formula & case & method & boron-11 quadrupole coupling constant (QCC) [MHz] & asymmetry parameter η & site spin magnetisation (Voronoi-cell integration) [electrons] & integrated s spin density inside the atomic PAW sphere [electrons] & net p-electron spin within the atom's projector augmented-wave sphere [electrons] \\
\hline
h-BN & pair made of a N antisite on the B site and a Mg atom occupying a B lattice site, at the measured lattice, charge 0, spin 1/2, about C1 symmetry, nucleus: B with 3 N at 1.44 to 1.47 Å, 2.46 Å from the atom with the most spin & HSE06 & 3.37 & 0.17 & 0.044 & 0.001 & 0.017 \\